Calculated properties

r2SCAN+rVV10 gives triclinic Zr2Pd3Te10 (space group No. 2) a near-Fermi-level density of states (DOS, window half-width ≈ 0.4 eV) of 0.451 states/eV per atom.

r²SCAN gives a neutral C vacancy (next to 3 Mo and 3 Ta) in TaNbMo2C2 (space group P3m1) (24-atom cell, from the pure elements) a ΔE_f of 2.63 eV.